Relaxed structures from a DFT study of these cases:
- atomic N on the Al-terminated γ-TiAl(110) surface; indices of the four-atom cell, 1.5 N atoms/nm²
- subsurface interstitial N under the Al-terminated γ-TiAl(110) surface; indices of the four-atom cell, 1.5 N atoms/nm²
- inward diffusion of N at the Al-terminated γ-TiAl(110) surface; indices of the four-atom cell, 1.5 N atoms/nm²
- outward diffusion of N at the Al-terminated γ-TiAl(110) surface; indices of the four-atom cell, 1.5 N atoms/nm²
- the transition state for diffusion of N into the Al-terminated γ-TiAl(110) surface; indices of the four-atom cell, 1.5 N atoms/nm²

They can include metastable forms, forms that only their symmetry keeps from distorting, and reference structures, such as a clean host or a free molecule. Many lattices were held, and may come from another functional. Learned potentials proposed many of the starting structures, and made any amorphous part.

A slab (30 Al, 1 N and 24 Ti atoms), relaxed in rev-vdW-DF2 with the first 18 atoms held:
55
Lattice="8.5959 0 0 -2.7507 7.9604 0 0 0 24.7" pbc="T T F"
Al 4.298 0 5.5
Al -0.459 1.327 5.5
Al 3.381 2.654 5.5
Al -1.375 3.98 5.5
Al 2.464 5.307 5.5
Al -2.292 6.634 5.5
Ti 1.92 0.663 6.904
Ti 5.759 1.99 6.904
Ti 1.003 3.317 6.904
Ti 4.842 4.644 6.904
Ti 0.086 5.97 6.904
Ti 3.925 7.297 6.904
Al 4.298 0 8.307
Al -0.459 1.327 8.307
Al 3.381 2.654 8.307
Al -1.375 3.98 8.307
Al 2.464 5.307 8.307
Al -2.292 6.634 8.307
Ti 1.924 0.662 9.723
Ti 5.749 1.975 9.715
Ti 1.011 3.313 9.696
Ti 4.863 4.65 9.724
Ti 3.915 7.29 9.744
Ti 0.081 5.964 9.777
Al -0.455 1.325 11.107
Al 3.386 2.663 11.089
Al -1.367 3.985 11.105
Al 2.451 5.333 11.129
Al 1.523 7.928 11.145
Al -2.268 6.639 11.15
Ti 1.046 3.307 12.408
Ti 1.945 0.657 12.51
Ti 5.708 1.971 12.452
Ti 4.836 4.704 12.498
Ti 3.921 7.34 12.511
Ti 0.056 5.883 12.793
Al 7.029 3.901 13.788
Al -0.471 1.401 13.874
Al 3.368 2.738 13.887
Al 2.505 5.434 13.915
Al 4.292 0.091 13.968
Al 6.254 6.737 13.996
N -0.404 4.985 14.785
Ti 0.959 3.561 15.178
Ti 5.705 2.162 15.307
Ti 4.677 4.771 15.324
Ti 1.884 0.829 15.37
Ti 3.928 7.477 15.378
Ti 0.276 6.41 15.768
Al -1.463 4.274 16.505
Al -0.473 1.607 16.583
Al 3.328 2.847 16.652
Al -2.342 6.824 16.709
Al 4.446 0.381 16.836
Al 2.537 5.46 16.781

A slab (30 Al, 1 N and 24 Ti atoms), relaxed in rev-vdW-DF2 with the first 18 atoms held:
55
Lattice="8.5959 0 0 -2.7507 7.9604 0 0 0 24.7" pbc="T T F"
Al 4.298 0 5.5
Al -0.459 1.327 5.5
Al 3.381 2.654 5.5
Al -1.375 3.98 5.5
Al 2.464 5.307 5.5
Al -2.292 6.634 5.5
Ti 1.92 0.663 6.904
Ti 5.759 1.99 6.904
Ti 1.003 3.317 6.904
Ti 4.842 4.644 6.904
Ti 0.086 5.97 6.904
Ti 3.925 7.297 6.904
Al 4.298 0 8.307
Al -0.459 1.327 8.307
Al 3.381 2.654 8.307
Al -1.375 3.98 8.307
Al 2.464 5.307 8.307
Al -2.292 6.634 8.307
Ti 1.92 0.663 9.731
Ti 5.759 1.989 9.727
Ti 1.005 3.317 9.732
Ti 4.842 4.644 9.732
Ti 0.083 5.97 9.732
Ti 3.926 7.297 9.727
Al 4.297 0.001 11.115
Al -0.458 1.326 11.115
Al 3.382 2.654 11.119
Al -1.375 3.982 11.118
Al 2.463 5.306 11.118
Al 6.302 6.633 11.119
Ti 1.92 0.664 12.513
Ti 5.761 1.993 12.504
Ti 1.006 3.318 12.509
Ti 4.841 4.644 12.52
Ti 0.084 5.971 12.509
Ti 3.921 7.295 12.504
Al 4.306 0.031 13.914
Al 8.128 1.297 13.914
Al 3.404 2.655 13.934
Al 7.211 3.99 13.913
Al 2.471 5.299 13.913
Al 6.279 6.634 13.933
Ti 1.92 0.665 15.358
Ti 5.84 2.033 15.363
Ti 1.013 3.214 15.354
Ti 4.841 4.645 15.42
Ti 0.073 6.077 15.355
Ti 3.842 7.256 15.363
Al 4.317 0.071 16.642
Al 8.116 1.259 16.64
Al 3.43 2.63 16.643
N 0.543 4.645 16.594
Al 6.252 6.661 16.642
Al -1.313 4.011 16.749
Al 2.398 5.279 16.749

A slab (30 Al, 1 N and 24 Ti atoms), relaxed in rev-vdW-DF2 with the first 18 atoms held:
55
Lattice="8.5959 0 0 -2.7507 7.9604 0 0 0 24.7" pbc="T T F"
Al 4.298 0 5.5
Al -0.459 1.327 5.5
Al 3.381 2.654 5.5
Al -1.375 3.98 5.5
Al 2.464 5.307 5.5
Al -2.292 6.634 5.5
Ti 1.92 0.663 6.904
Ti 5.759 1.99 6.904
Ti 1.003 3.317 6.904
Ti 4.842 4.644 6.904
Ti 0.086 5.97 6.904
Ti 3.925 7.297 6.904
Al 4.298 0 8.307
Al -0.459 1.327 8.307
Al 3.381 2.654 8.307
Al -1.375 3.98 8.307
Al 2.464 5.307 8.307
Al -2.292 6.634 8.307
Ti 1.892 0.651 9.747
Ti 5.759 1.99 9.746
Ti 1.031 3.329 9.747
Ti 4.848 4.608 9.705
Ti 3.919 7.334 9.705
Ti 0.086 5.971 9.752
Al 4.286 0.012 11.143
Al -0.46 1.35 11.143
Al 3.382 2.631 11.143
Al -1.363 3.968 11.144
Al 2.431 5.302 11.148
Al -2.259 6.639 11.149
N 4.384 5.97 11.153
Ti 1.891 0.651 12.537
Ti 5.759 1.99 12.538
Ti 1.033 3.331 12.538
Ti 0.086 5.971 12.54
Ti 4.846 4.609 12.604
Ti 3.921 7.332 12.604
Al 4.291 0.002 13.971
Al -0.456 1.335 13.976
Al 3.378 2.646 13.976
Al -1.368 3.98 13.971
Al 2.461 5.309 13.998
Al -2.289 6.633 13.998
Ti 1.923 0.666 15.383
Ti 5.758 1.99 15.396
Ti 1 3.316 15.384
Ti 4.846 4.645 15.439
Ti 0.085 5.971 15.388
Ti 3.922 7.298 15.439
Al 4.285 0.002 16.712
Al -0.449 1.335 16.711
Al 3.372 2.647 16.712
Al -1.364 3.979 16.712
Al 2.444 5.299 16.724
Al -2.274 6.644 16.724

A slab (30 Al, 1 N and 24 Ti atoms), relaxed in rev-vdW-DF2 with the first 18 atoms held:
55
Lattice="8.5959 0 0 -2.7507 7.9604 0 0 0 24.7" pbc="T T F"
Al 4.298 0 5.5
Al -0.459 1.327 5.5
Al 3.381 2.654 5.5
Al -1.375 3.98 5.5
Al 2.464 5.307 5.5
Al -2.292 6.634 5.5
Ti 1.92 0.663 6.904
Ti 5.759 1.99 6.904
Ti 1.003 3.317 6.904
Ti 4.842 4.644 6.904
Ti 0.086 5.97 6.904
Ti 3.925 7.297 6.904
Al 4.298 0 8.307
Al -0.459 1.327 8.307
Al 3.381 2.654 8.307
Al -1.375 3.98 8.307
Al 2.464 5.307 8.307
Al -2.292 6.634 8.307
Ti 1.962 0.695 9.754
Ti 5.705 1.97 9.764
Ti 1.058 3.337 9.763
Ti 4.801 4.613 9.755
Ti 0.148 5.976 9.768
Ti 3.865 7.292 9.769
Al -2.292 6.634 10.835
Al -0.471 1.371 11.071
Al 7.234 3.938 11.071
Al 3.382 2.654 11.274
Al 2.477 5.321 11.283
Al 1.536 7.947 11.282
Ti 1.705 0.507 12.627
Ti 5.861 2.024 12.618
Ti 0.902 3.285 12.618
Ti 5.06 4.802 12.627
Ti -0.2 5.956 12.628
Ti 4.213 7.316 12.628
N -2.29 6.635 12.66
Al 3.382 2.656 14.015
Al 2.482 5.321 14.012
Al 1.533 7.951 14.011
Al -0.47 1.369 14.188
Al -1.36 3.941 14.188
Al -2.292 6.635 14.489
Ti 5.733 1.984 15.54
Ti 1.032 3.328 15.539
Ti 1.935 0.69 15.578
Ti 4.829 4.621 15.577
Ti 0.135 5.971 15.558
Ti 3.881 7.301 15.557
Al 4.295 0.008 16.828
Al 3.382 2.656 16.825
Al 2.471 5.303 16.828
Al 8.131 1.337 16.893
Al -1.366 3.975 16.892
Al -2.29 6.636 17.036
